Compound & Space group & Functional & net spin moment [μ_B/atom] \\
\hline
monoclinic Os3V3Ta2 & #6 & DFT (r2SCAN) & 0.00 \\
orthorhombic Pd2Cs3P4 & #38 & DFT (r2SCAN) & 0.00 \\